DD-RSH-CAM run on o-HfO2 [Pca21], La_Hf defect (remark: this method missed its lab check) finished: lowest stable charge = -1 e
DFT-LDA run on Co solute at the Cu Σ5(310)[001] STGB (fcc), substituting for Cu, 2.47 solute atoms per nm² finished: magnetic moment of the Co solute = 1.51 μB
harmonic transition-state theory on r²SCAN+rVV10//rev-vdW-DF2 run on the reaction CH3CO* + O* → CH2CO* + OH* on Co(0001) (remark: the same calculation in rev-vdW-DF2 missed its lab check on barriers) finished: log10 of the forward rate constant in s⁻¹ (200 °C, per site at unit coverages) = 3.4, log10 of the forward rate constant in s⁻¹ (300 °C, per site at unit coverages) = 5.0, log10 of the forward rate constant in s⁻¹ (400 °C, per site at unit coverages) = 6.2, log10 of the backward rate constant in s⁻¹ (300 °C, per site at unit coverages) = 7.6
PBEsol on HSE06 geometries run on beta-Si3N4 [P63/m], V_N–Ti_Si, charge 0, spin 1/2, on the N site with 3 Si at a mean 1.73 Å, about Cs symmetry, nucleus: N with 3 Si at 1.76 to 1.77 Å and 1 Ti at 2.75 Å, 2.75 Å from the atom with the most spin finished: isotropic ¹⁴N hyperfine coupling a = 22.3 MHz, axial ¹⁴N hyperfine coupling b (A∥ = a + 2b) = 2.15 MHz, quadrupole coupling eQVzz/h of ¹⁴N = -1.90 MHz, net spin on the atom (in its Voronoi cell) = 0.051 electrons
r2SCAN meta-GGA run on a-InGaZnO4 cooled at a rate of 270 × 10¹² K/s, O atom (bonded to 2 Ga and 1 Zn at 1.84 to 2.02 Å), defect-free, quenched sample 5 (remark: such values missed their lab check; a learned potential made the glass) finished: quadrupole coupling C_Q of ¹⁷O = 2.97 MHz, field-gradient asymmetry η = 0.71
r²SCAN with semicore states run on a-InGaZnO (In:Ga:Zn = 3:1:1), O atom (bonded to 1 In and 2 Ga at 1.80 to 2.11 Å), defect-free, quenched sample 3 (remark: such values missed their lab check; a learned potential made the glass) finished: quadrupole coupling C_Q of ¹⁷O = 3.96 MHz
ωB97M(2)//PBE0-D3(BJ) run on the gas-phase reaction HfCl3(OMe) → HfHCl3 + HCHO (remark: not checked against measurements) finished: reaction enthalpy at 298 K = 290.5 kJ/mol
r²SCAN + Boltzmann transport with a constant mean free path run on Ba3CrN3 [P63/m], r2SCAN structure (remark: this method missed its lab check; the structure isn't fully relaxed; so anisotropic that a polycrystal's value can lie far from the mean; numerically unsure, as it hardly conducts in one direction) finished: apparent carrier density from the size of the mean Hall coefficient at 295 K = 0.0381 ×10²² cm⁻³